Computed values

[r²SCAN+rVV10] tetragonal rubidium aluminum telluride (RbAlTe₂) (#140): dn_avg/dP = 46.09 10⁻³ per GPa, highest photoelastic stress coefficient = 39.9 per TPa, maximum acousto-optic figure of merit M_2 for longitudinal waves = 80.66 10⁻¹⁵ s³/kg, maximum n⁷p²/(ρv) for Brillouin scattering = 1178.7 10⁻⁹ m² s/kg
[r²SCAN+rVV10] Ba(IO3)2 (C2/c): dn_avg/dP = 38.50 10⁻³ per GPa, highest photoelastic stress coefficient = 46.5 per TPa, maximum acousto-optic figure of merit M_2 for longitudinal waves = 65.14 10⁻¹⁵ s³/kg, maximum n⁷p²/(ρv) for Brillouin scattering = 704 10⁻⁹ m² s/kg